DFT results

Heusler alloy Ru2TiGe by r2SCAN+rVV10 -> density 9.80 g/cm3, decomposition energy (negative if stable) -217 meV/atom, atomisation energy per atom 6.36 eV atom⁻¹
Cs2KBi2Br9 (P-3m1, no. 164) by r2SCAN+rVV10 -> density 4.58 g/cm3, decomposition energy (negative if stable) 28 meV/atom, atomisation energy per atom 2.87 eV atom⁻¹
C4P2F12 (P21/c) by r2SCAN+rVV10 -> density 2.41 g/cm3, decomposition energy (negative if stable) 632 meV/atom, atomisation energy per atom 4.23 eV atom⁻¹
Pr3Au4Si4 (Immm, no. 71) by DFT-r2SCAN -> density 9.50 g/cm3, decomposition energy (negative if stable) -24 meV/atom, electronic density of states at the Fermi level N(E_F) 0.34 per eV per atom